Na3HF2 [Immm] (+1.6% uniaxial strain along [001]) was studied in DFT (LDA), where its strain energy per atom equals 0.539 meV/atom and its uniaxial normal stress (compression negative) equals 1.119 GPa.
InAl2P2Sb [Cm, no. 8] (+2.4% uniaxial strain along [100]) was studied in DFT-PBEsol, where its strain energy per atom equals 4.763 meV/atom and its uniaxial normal stress (compression negative) equals 2.598 GPa.
Within PET-OMat-S (machine-learned potential), PbSnSSe [P2/m, no. 10] (-0.5% uniaxial strain along [100]) is found to have a strain energy per atom of 0.092 meV/atom and a uniaxial normal stress (compression negative) of -0.213 GPa.
BaSiF6 [Fm-3m] (+1.5% biaxial strain in the (001) plane) was studied in DFT (r2SCAN), where its strain energy per atom equals 3.342 meV/atom and its mean in-plane stress σ∥ (positive = tensile) equals 1.720 GPa.
ordered Cd0.25Hg0.75O [Pm, no. 6] (+2% biaxial strain in the (010) plane) was studied in optB86b-vdW, where its strain energy per atom equals 4.366 meV/atom and its mean in-plane stress σ∥ (positive = tensile) equals 2.213 GPa.
Within GFN1-xTB (tight binding), c-boron nitride (+1.5% shear strain between [110] and [001]) is found to have a strain energy per atom of 1.787 meV/atom and a τ of 6.504 GPa.
InSiS3 [P-31m, no. 162] (+1% biaxial strain in the (0001) plane) was studied in DFT (LDA), where its strain energy per atom equals 2.028 meV/atom and its mean in-plane stress σ∥ (positive = tensile) equals 1.542 GPa.
Within rVV10, lithium hexachlorohafnate [R-3, no. 148] (-3% uniaxial strain along [11-20]) is found to have a strain energy per atom of 2.942 meV/atom and a uniaxial normal stress (compression negative) of -1.439 GPa.